{"formula": "Zr2Zn2GaAl", "case": "(11-20) film, about 8 Å thick, with In for the outermost Al", "xc": "MS0", "E_vac − EF [eV]": 4.48}
{"formula": "CoRu2Sc3", "sg": "P4/mmm", "case": "(101)-oriented surface, 11.9 Å thick film", "xc": "vdW-DF3-opt1", "E_vac − EF [eV]": 3.70}
{"formula": "NiCu2Sn4", "sg": "C2/m", "case": "(010) surface, 4.1 Å film", "xc": "PBEsol", "E_vac − EF [eV]": 4.50}
{"formula": "NiTiBaAs2", "sg": "I-4m2", "case": "(100)-oriented surface, 12.0 Å thick film", "xc": "r2SCAN", "remark": "doubtful", "E_vac − EF [eV]": 3.79}
{"formula": "MgYNiCu", "sg": "F-43m", "case": "(110) surface, 6.9 Å film", "xc": "LDA", "E_vac − EF [eV]": 3.12}
{"formula": "BaCd", "case": "(110) film, about 9 Å thick, with Y for the outermost Ba", "xc": "optPBE-vdW", "E_vac − EF [eV]": 3.55}
{"formula": "SnTa", "case": "slab model of the (001) surface, thickness of about 11 Å, with substitution of the outermost Sn by Pb", "xc": "HSE06", "E_vac − EF [eV]": 3.96}
{"formula": "CaRuCuSi2", "case": "(100) film, about 8 Å thick, with Mg for the outermost Ca", "xc": "LDA", "E_vac − EF [eV]": 4.65}
{"formula": "Ca2LaZn2Ga2", "sg": "R-3m", "case": "(11-20) surface, 4.4 Å film", "xc": "PBEsol", "E_vac − EF [eV]": 3.22}
{"formula": "IrPd3", "sg": "I4/mmm", "case": "(100) surface, 3.9 Å film", "xc": "HSE06", "E_vac − EF [eV]": 5.06}
{"formula": "Ga2InAu4", "sg": "R-3m", "case": "(10-11)-oriented surface, 10.9 Å thick film", "xc": "LDA", "E_vac − EF [eV]": 4.72}
{"formula": "VRb2Cl3F", "sg": "Immm", "case": "(100)-oriented surface, 6.3 Å thick film", "xc": "PBEsol", "remark": "not the ground state", "E_vac − EF [eV]": 2.23}